Calculated properties

Compound & Symmetry & Theory & Average second-order on-site IFC of Yb atoms [N/m] & Average second-order on-site IFC of Ni atoms [N/m] & Average second-order on-site IFC of Si atoms [N/m] \\
\hline
NiSi2Yb & Cmcm & r2SCAN & 109 & 178 & 152 \\